Simulation summary

Task: estimate the PBEsol, for the best-conducting or the mean polarisation result for Li17Nb3Rh2Te8 (P4/nmm) (wavelength: 633, thickness: 10) (remark: above a zero of ε1 at 0.57 eV that is too damped to count).
Answer: energy of the lowest-lying plasmon mode for the most conducting or the mean polarization 12.81 eV

Q: What does r2SCAN meta-GGA give for ScTeCl (Pmmn, no. 59)?
A: The ε_inf is 6.88.

Task: estimate the HSE06+D3 result for elpasolite K2NaScF6.
Answer: net magnetic moment μ 0.00 μB/atom

Q: What does r2SCAN meta-GGA give for NbFe2Ir5 (I4/mmm, no. 139)?
A: The theoretical density is 17.20 g/cc, the energy above the convex hull of competing phases is 59 meV per atom, the cohesive energy (E_coh) is 6.81 eV atom⁻¹ and the D(EF) is 0.58 per eV per atom.

Task: estimate the r2SCAN meta-GGA result for CaC (Immm, no. 71).
Answer: computed band gap 0.00 eV

Task: estimate the r2SCAN meta-GGA result for Ti3Fe4Ru2Si3 (I4/mmm).
Answer: theoretical density 7.56 g/cc, energy above the convex hull of competing phases 27 meV per atom and cohesive energy (E_coh) 5.59 eV atom⁻¹

Task: estimate the r2SCAN meta-GGA result for RbSiF5 (R32, no. 155).
Answer: computed band gap 8.19 eV

Q: What does r2SCAN+rVV10 give for Tl3Ag2SbTe4 (C2/m, no. 12) (remark: without LO-TO splitting)?
A: The top zone-centre optical mode is 127 1/cm.

Q: What does GGA-PBEsol give for Na3SrNiGe (P4/nmm, no. 129) (wavelength: 633, thickness: 10)?
A: The lowest of the three principal plasma energies is 2.72 eV, the second-largest principal plasma energy ħω_p as a fraction of the largest is 1, the R(633 nm) is 70 %, the plasmonic FOM (−Re ε/Im ε) at 633 nm is 1.50, the CIELAB lightness is 84 and the redness (a*) is 2.

Q: What does r2SCAN+rVV10, from the optical spectrum give for LiBa2Bi3 (I4mm, no. 107)?
A: The Drude plasma frequency is 4.69 eV.

Task: estimate the DD-RSH-CAM with spin-orbit coupling result for NaAlTe2 (I-42d, no. 122).
Answer: computed DD-RSH-CAM direct–fundamental gap difference Eg,dir − Eg 0.00 eV

Q: What does r2SCAN meta-GGA give for CsRb2LuF6 (Fm-3m, no. 225)?
A: The ε_inf is 1.99, the lowest optical phonon frequency at Γ is -104 1/cm and the frequency of the highest optical mode at the Γ point (LO–TO splitting included) is 515 1/cm.

Task: estimate the r2SCAN meta-GGA result for zinc-blende BePo.
Answer: bulk elastic modulus 51 GPa

Task: estimate the HSE06 hybrid DFT result for Ra2MgF6 (Fm-3m, no. 225).
Answer: computed minimum direct band gap 8.88 eV, theoretical density 6.75 g/cc and energy above the convex hull of competing phases 60 meV per atom

Task: estimate the HSE06 hybrid DFT result for Li3UO4 (I4/mmm).
Answer: formation energy from the elements -2.78 eV atom⁻¹

Q: What does HSE06 hybrid DFT give for IBrCl2 (P-1, no. 2)?
A: The computed band gap is 2.28 eV.

Task: estimate the r2SCAN+rVV10 result for Li2VO2N (Cmc2_1, no. 36).
Answer: computed band gap 3.07 eV

Q: What does r2SCAN meta-GGA give for BaU4O12 (Im-3m)?
A: The atomic volume is 17.8 A^3/atom.

Q: What does HSE06 hybrid DFT give for MgCdF4 (Cmc2_1, no. 36)?
A: The computed minimum direct band gap is 6.14 eV.

Q: What does PBE0 give for Mg5CdTe2O12 (P1)?
A: The computed band gap is 5.23 eV.

Q: What does GGA-PBE give for Mn3B4 (Immm)?
A: The formation energy from the elements is -0.40 eV atom⁻¹.
Experiment gives it a formation enthalpy of -236.4 kJ/mol (orthorhombic, 298 K).

Q: What does isotropic Eliashberg theory in PBEsol give for MnP-type ZrTe (Pnma)?
A: The Tc (isotropic Migdal–Eliashberg) is 0.0 K.

Task: estimate the r2SCAN meta-GGA result for LiMgZn3P3 (Cm).
Answer: electronic part of the relative permittivity at the r²SCAN level 9.09

Q: What does r2SCAN meta-GGA give for Rb3K8Ca2H7 (I4/mmm)?
A: The formation energy from the elements is -0.26 eV atom⁻¹.